DFT results

Compound, System, Method, Remark, Result
OH-terminated α-cristobalite SiO2(101) with 4.9 single Si-OH groups per nm², "band of the rock of CH3 bonded to C (mixed with the skeletal bend at N bonded to two C and Hf; the 7th highest in wavenumber of 7 such; one mode per cell) at the reacting site after the step O-H* + Hf(NEt2)4 → O-Hf(NEt2)3* + HNEt2, 1.6 nm² cell", DFT (PBEsol), "not checked against measurements; the product may have lower forms; less sure, as it couples to atoms that were held; rough, from few k-points", IR intensity per cell summed over both in-plane directions 9.1 km/mol
"Si(111), with one H on each top Si atom", "band of the antisymmetric Si-C stretch of CH3 bonded to Si (mixed with the rock of CH3 bonded to Si; 2 modes per cell) at the reacting site after the step Si-H* + SiMe3(NMe2) → Si-SiMe3* + HNMe2, 1.2 nm² cell", DFT (PBEsol), not checked against measurements; the product may have lower forms, "integrated IR absorption intensity per cell, polarised along the surface normal 0.0 km/mol"
clean Rh(111) surface, "band of the up-and-down vibration of H bonded to three Rh (mixed with the in-plane vibration of H bonded to three Rh; one mode per cell) at the reacting site after the step SiH2Cl* → SiH2* + Cl* (earlier: SiH2Cl2 dissociates at its bond to Cl), 1.0 nm² cell", DFT (PBEsol), not checked against measurements; the product may have lower forms, "integrated IR absorption intensity per cell, polarised along the surface normal 0.0 km/mol"
"Ru(0001), with a quarter layer of O in hcp hollows (2×2)", "band of the Ru-O stretch of O bonded to C and three Ru (2 modes per cell) at the reacting site after the step MeOH → OMe* + H* (MeOH dissociates at a bond to H), 1.0 nm² cell", DFT (PBEsol), not checked against measurements; the product may have lower forms, "integrated IR absorption intensity per cell, polarised along the surface normal 0.9 km/mol"
bare TiN(100), "band of the Mo-O stretch of O bonded to Mo and Ti (the higher in wavenumber of 2 such; one mode per cell) at the reacting site after the step MoO2Cl2 → MoO2Cl* + Cl*, 1.2 nm² cell", r2SCAN+rVV10, not checked against measurements; the product may have lower forms, "integrated IR absorption intensity per cell, polarised along the surface normal 13 km/mol"
clean Pt(111) surface, "band of the Hf-Cl stretch of Cl bonded to Hf (2 modes per cell) at the reacting site after the step HfCl4 → HfCl3* + Cl*, 1.1 nm² cell", r2SCAN+rVV10, not checked against measurements; the product may have lower forms, "integrated IR absorption intensity per cell, polarised along the surface normal 20 km/mol"
AlN(10-10) surface with each top-layer Al capped by one NH2 and each top-layer N by one H, "band of the torsion of NH2 bonded to Al (mixed with the wag of NH2 bonded to Al; rock of NH2 bonded to Al; one mode per cell) at the reacting site before the step N-H* + MoO2Cl2 → N-MoO2Cl* + HCl, 0.9 nm² cell", rev-vdW-DF2, "not checked against measurements; less sure, as it couples to atoms that were held", "integrated IR absorption intensity per cell, polarised along the surface normal 21 km/mol"
amorphous InGaZnO4 surface model (OH coverage = 6.9 nm⁻²), "band of the bend of OH bonded to two Zn (one mode per cell) at the reacting site before the step O-H* + AlMe3 → O-AlMe2* + CH4, 1.2 nm² cell", DFT (PBEsol), "not checked against measurements; one small patch, and a learned potential made the glass; rough, from few k-points", IR intensity per cell summed over both in-plane directions 150 km/mol